With rev-vdW-DF2, we obtain for the reaction MoCl5* → MoCl4* + Cl* on Mo(110) precovered with 8.0 Cl per nm² (1.12 nm² cell) (remark: this method missed its lab check on clean surfaces' barriers; the barrier may be too high, as the path starts above the reactants' lowest state; the layer rearranges into a higher form than its reference, and a lower one may exist; the barrier may be too low, as DFT didn't follow the whole path; any barrier to entering the layer is left out) an E_a,app (from the gas-phase reactant) of -0.57 eV.
Calculations on the reaction Ru(PhEt)(chd)* → Ru(cyclo[CH2CHCHCHCHCH])(PhEt)* + H* on Ru(0001) precovered with 5.0 H per nm² (1.59 nm² cell, PhEt: ethylbenzene, chd: 1,3-cyclohexadiene) with optB88-vdW//rev-vdW-DF2 (remark: the same calculation in rev-vdW-DF2 missed its lab check on clean surfaces' barriers; the search may have missed a lower arrangement of the layer; any barrier to entering the layer is left out) yield an E_a,app (from the gas-phase reactant) of -0.71 eV.
Calculations on the reaction HCl* → Cl* + H* on Si-terminated tetragonal MoSi2(112) precovered with 3.2 CH per nm² (1.24 nm² cell) with r2SCAN+rVV10//rev-vdW-DF2 (remark: the same calculation in rev-vdW-DF2 missed its lab check on clean surfaces' barriers; any barrier to entering the layer is left out) yield an E_a,app (from the gas-phase reactant) of -0.23 eV.
With optB88-vdW//rev-vdW-DF2, we obtain for NH3(ads) → NH2(ads) + H(ads) on Ir(111) at a F precoverage of 13.6 nm⁻² (A = 1.03 nm²) (remark: the same calculation in rev-vdW-DF2 missed its lab check on clean surfaces' barriers; any barrier to entering the layer is left out) an E_a,app (from the gas-phase reactant) of -0.79 eV.
Calculations on acac loss from adsorbed SiCl3OC(CH3)(CHC(CH3)(O)), giving acac* + SiCl3*, on Ni/Si-terminated NiSi(111) (acac: acetylacetonate) with rev-vdW-DF2 (remark: this method missed its lab check; only an estimate, as no saddle converged) yield an E_a,app (from the gas-phase reactant) of -0.99 eV.
With RPBE//rev-vdW-DF2, we obtain for the reaction EtCpH* → (EtCp)* + H* on Si-terminated CoSi2(111) (EtCpH: 1-ethylcyclopentadiene) an E_a,app (from the gas-phase reactant) of 0.83 eV.
Calculations on the dissociation of adsorbed cyclo[CH(SiH3)CHCHCHCH] into adsorbed Cp and SiH3 on Si-terminated RhSi(011) (MnP structure, axes b < a < c) with optB88-vdW//rev-vdW-DF2 (remark: the same calculation in rev-vdW-DF2 missed its lab check; it probably has a faster way to split; only an estimate, as no saddle converged) yield an E_a,app (from the gas-phase reactant) of -1.28 eV.
Calculations on the reaction SiI3OC(CH3)(CHC(CH3)(O))* → acac* + SiI3* on Si-terminated NiSi2(111) (acac: acetylacetonate) with r2SCAN+rVV10//rev-vdW-DF2 (remark: the same calculation in rev-vdW-DF2 missed its lab check; only an estimate, as no saddle converged) yield an E_a,app (from the gas-phase reactant) of -1.35 eV.
With rev-vdW-DF2, we obtain for the reaction Rh(acac)(cod)* → Rh(cyclo[CH2CH2CHCHCH2CHCHCH])(acac)* + H* on Rh(111) precovered with 3.8 NH per nm² (1.57 nm² cell, acac: acetylacetonate, cod: 1,5-cyclooctadiene) (remark: this method missed its lab check on clean surfaces' barriers; any barrier to entering the layer is left out) an E_a,app (from the gas-phase reactant) of -1.03 eV.
Calculations on splitting of chemisorbed SiH3CH3 into adsorbed SiH2CH3 and a hydrogen adatom on Si-terminated TaSi2(10-12) with optB88-vdW//rev-vdW-DF2 (remark: the same calculation in rev-vdW-DF2 missed its lab check; a reactant or product has no intact minimum) yield an E_a,app (from the gas-phase reactant) of -0.59 eV.
With r2SCAN+rVV10//rev-vdW-DF2, we obtain for the reaction SiBr3I* → SiBr3* + I* on Si-terminated tetragonal WSi2(112) (remark: the same calculation in rev-vdW-DF2 missed its lab check) an E_a,app (from the gas-phase reactant) of -0.67 eV.
Calculations on the reaction Ni(CH2CHCH2)(Cp)* → Ni(CH2CHCH)(Cp)* + H* on Al/Ni-terminated NiAl(110) precovered with 2.1 CH2CHCH2 per nm² (A = 0.94 nm²) with RPBE//rev-vdW-DF2 yield an E_a,app (from the gas-phase reactant) of 1.95 eV and a ΔE_a,app (covered − clean), with gas-phase reference states of 0.38 eV.
Calculations on splitting of chemisorbed SiH2I2 into adsorbed SiH2I and an iodine adatom on Si-terminated NbSi2(10-12) with r2SCAN+rVV10//rev-vdW-DF2 (remark: the same calculation in rev-vdW-DF2 missed its lab check; it probably has a faster way to split) yield an E_a,app (from the gas-phase reactant) of -1.60 eV.
With rev-vdW-DF2, we obtain for release of N,N'-dimethylacetamidinate from adsorbed Al(Me-amd)I2 as Me-amd*, leaving AlI2*, on Al/Ir-terminated IrAl(110) (Me-amd: N,N'-dimethylacetamidinate) (remark: this method missed its lab check) an E_a,app (from the gas-phase reactant) of -2.31 eV.
Calculations on the surface reaction SiI3N(C(CH3)(NCH3))(CH3)(ads) → Me-amd(ads) + SiI3(ads) on δ-Ni2Si(100) (Ni termination, b < a < c) (Me-amd: N,N'-dimethylacetamidinate) with optB88-vdW//rev-vdW-DF2 (remark: the same calculation in rev-vdW-DF2 missed its lab check; the path may rise further; only an estimate, as no saddle converged; further bonds break past the saddle) yield an E_a,app (from the gas-phase reactant) of -2.00 eV.
Calculations on acac loss from adsorbed SiH3OC(CH3)(CHC(CH3)(O)), giving acac* + SiH3*, on Co/Si-terminated CoSi(100) (acac: acetylacetonate) with RPBE//rev-vdW-DF2 (remark: it probably has a faster way to split) yield an E_a,app (from the gas-phase reactant) of 0.08 eV.
Calculations on the reaction Ru(chd)(CO)3* → Ru(cyclo[CH2CHCHCHCHCH])(CO)3* + H* on Al-terminated RuAl(100) (chd: 1,3-cyclohexadiene) with RPBE//rev-vdW-DF2 (remark: the barrier may be too low, as DFT didn't follow the whole path) yield an E_a,app (from the gas-phase reactant) of 0.99 eV.
Calculations on the reaction C6H6* → CHCHCHCHCHCH* on Cu(111) with RPBE//rev-vdW-DF2 yield an E_a,app (from the gas-phase reactant) of 3.24 eV.
With RPBE//rev-vdW-DF2, we obtain for dissociation of surface-bound cyclo[CH2CH2CH2CHCH] into cyclo[CH2CH2CHCHCH]* and H* on Al3Ta(110) terminated by Al an E_a,app (from the gas-phase reactant) of 1.51 eV.
With RPBE//rev-vdW-DF2, we obtain for the conversion of adsorbed Si2H6 to 2 SiH3 adsorbates on the (210) surface of TiSi (Si-terminated, axis order b < c < a) an E_a,app (from the gas-phase reactant) of -0.32 eV.
Calculations on SiH2F2* → SiH2F* + F* on C49 TiSi2(021) (Si-terminated, a < c < b setting) with RPBE//rev-vdW-DF2 yield an E_a,app (from the gas-phase reactant) of 1.13 eV.